When monoclinic CoNi$_{3}$Si$_{4}$Ti$_{4}$ (space group Pm) (-1.5% axial strain in the [010] direction) is calculated with DFT (PBEsol), the density of states within about 0.4 eV of the Fermi energy is 0.642 states/eV per atom, the strain energy is 1.719 meV atom⁻¹ and the applied uniaxial stress (σ > 0 for tension) is -2.815 GPa.